Computed values

tungsten dioxide (WO<sub>2</sub>) [No. 225], (1 1 0)-oriented surface, thickness t = 13.8 Å by PET-OMAD-S (machine-learned potential) => γ<sub>surf</sub> 1.73 J/m²
Mg2CdZnO4 [Cm], (010) surface, 6.7 Å film by LDA (remark: doubtful: it includes the strain energy of another functional's geometry) => γ<sub>surf</sub> 1.38 J/m²
Ga1 In1 P1 Sb1(1 0 0) slab [No. 25], thickness t = 10.5 Å by SOGGA (remark: doubtful: it includes the strain energy of another functional's geometry) => γ<sub>surf</sub> 0.45 J/m²
Ba1 Cu1 Ge3(1 0 0) slab [No. 107], thickness t = 9.0 Å by GGA-PBEsol => γ<sub>surf</sub> 0.72 J/m²
Cd3 Mg2 S4 Te1(11-20) slab [No. 160], thickness t = 8.3 Å by mBEEF (remark: doubtful: it includes the strain energy of another functional's geometry) => γ<sub>surf</sub> 0.37 J/m²
Hf2 Mo1 N2 Ti1(0 1 0) slab [No. 38], thickness t = 11.2 Å by TM (remark: doubtful: it includes the strain energy of another functional's geometry) => γ<sub>surf</sub> 2.88 J/m²
ZrTi2In5 [I4/mmm], (100) surface, 6.4 Å film by LDA (remark: doubtful: it includes the strain energy of another functional's geometry) => γ<sub>surf</sub> 1.44 J/m²
Ag3 Sn1(1 0 0) slab [No. 44], thickness t = 6.3 Å by MACE-MPA-0 (machine-learned potential) => γ<sub>surf</sub> 0.56 J/m²
Al2 Ga2 Mn3(1 0 0) slab [No. 12], thickness t = 8.1 Å by LDA (remark: doubtful: it includes the strain energy of another functional's geometry) => γ<sub>surf</sub> 1.91 J/m²
ScPd4Au5 [P-1], (001) surface, 12.1 Å film by WC (remark: doubtful: it includes the strain energy of another functional's geometry) => γ<sub>surf</sub> 1.61 J/m²
V2Pt3Zn [P4/mmm], (110) surface, 7.7 Å film by PET-OMat-S (machine-learned potential) => γ<sub>surf</sub> 2.23 J/m²
Mg1 Rh1 Ru1 Zr1(1 1 0) slab [No. 216], thickness t = 6.7 Å by r²SCAN => γ<sub>surf</sub> 2.02 J/m²
Fe3 Mn1 Ni3 Pt1(1 1 0) slab [No. 99], thickness t = 5.5 Å by SevenNet-0 (machine-learned potential) => γ<sub>surf</sub> 1.67 J/m²
La1 Te4 Tl5(1 0 0) slab [No. 12], thickness t = 9.9 Å by HSE12 (remark: doubtful: it includes the strain energy of another functional's geometry) => γ<sub>surf</sub> 0.06 J/m²
ordered InAs<sub>0.2</sub>Sb<sub>0.8</sub>(0 1 0) slab [No. 8], thickness t = 6.8 Å by MACE-MPA-0+D3(BJ) (machine-learned potential) => γ<sub>surf</sub> 0.59 J/m²
TaMo6 [R-3m], (0001) surface, 6.4 Å film by r²SCAN => γ<sub>surf</sub> 3.42 J/m²
Ni2 Sb1 Sn1(1 0 0) slab [No. 59], thickness t = 11.9 Å by r²SCAN => γ<sub>surf</sub> 1.25 J/m²
monoclinic germania(0 0 1) slab, thickness t = 7.0 Å by rigid-ion Morse (force field) => γ<sub>surf</sub> 2.00 J/m²
As2 Ca1 La2(1 0 0) slab [No. 127], thickness t = 8.0 Å by r²SCAN => γ<sub>surf</sub> 1.29 J/m²
Al5 Ni2 Ti1(1 0 0) slab [No. 139], thickness t = 9.8 Å by LDA (remark: doubtful: it includes the strain energy of another functional's geometry) => γ<sub>surf</sub> 2.00 J/m²
RuWO5 [Pmma], (100) surface, 7.7 Å film by HSE (remark: doubtful: it includes the strain energy of another functional's geometry) => γ<sub>surf</sub> 0.90 J/m²
Ca2SnTe3 [P-3m1], (11-20) surface, 6.7 Å film by PET-OMAD-S (machine-learned potential) => γ<sub>surf</sub> 0.62 J/m²
La1 Pt2 Zn4(0 0 1) slab [No. 136], thickness t = 10.5 Å by r²SCAN => γ<sub>surf</sub> 1.33 J/m²
TaMoAs2 [P-3m1], (10-10) surface, 8.6 Å film by HISS+SOC (remark: doubtful: it includes the strain energy of another functional's geometry) => γ<sub>surf</sub> 1.64 J/m²